DFT results

| compound | symmetry | system | theory | remark | result |
|---|---|---|---|---|---|
| Sc6BiO12 | R-3 | (10-11) surface, 11.9 Å film | DFT-PBEsol | - | vacuum work function 6.49 eV |
| ordered SrPt₂Ga₀.₅Al₁.₅ | C222 | La on the Sr site (La_Sr), 1 out of 6 | HSE03 | - | density of electronic states g(E) within roughly 0.4 eV on either side of the Fermi level 0.445 states/eV per atom |
| HfZr2S3Se3 | Cm | sheet, 1 layer | rev-vdW-DF2 | doubtful | E_vac − E_VBM 5.93 eV |
| La₈As₃P₃N | R-3m | neutral As antisite on the P site (As_P), 30 atoms per supercell | hybrid DFT (HSE06) | - | density of electronic states g(E) within roughly 0.4 eV on either side of the Fermi level 0.489 states/eV per atom |